DFT results

compound; space group; method; remark; result
In3Sc3Sb2Te4; No. 2; SevenNet-l3i5 (machine-learned potential); -; volume 29.1 Å^3/atom
TiSi3C4; No. 8; PBEsol; -; "transverse elastic wave velocity in the polycrystal 5.739 km/s; θD from the mean sound velocity 855.8 K"
B2Al8P2SbAs7; No. 6; HSE06; doubtful: it includes the strain energy of another functional's geometry; mixing energy relative to BAl4PSb4 and BAl4PAs4 in the R3m structure 30.43 meV/atom
Pt5PdYb2; No. 139; r2SCAN; -; "density ρ 17.57 g/cc; average nearest-neighbour interatomic distance 2.867 Å; cell length a 5.734 Å; lattice parameter c 8.212 Å; mean separation ⟨d⟩ between platinum and its 12 closest neighbors 2.879 Å; mean separation ⟨d⟩ between palladium and its 12 closest neighbors 2.879 Å"